Calculated properties

Within SCAN, CdBe$_{5}$S$_{4}$Te$_{2}$ in P3m1 (remark: doubtful: it includes the strain energy of another functional's geometry) is found to have a formation energy from the elements of -0.77 eV/atom.
ZnCrF$_{6}$ in R-3 (uniaxially strained by +1.2% along [0001]) was studied in PBEsol+DMFT, where its largest long-lived d-shell local moment in the paramagnetic state equals 1.968 μ_B and its largest instantaneous d-shell magnetic moment equals 2.207 μ_B.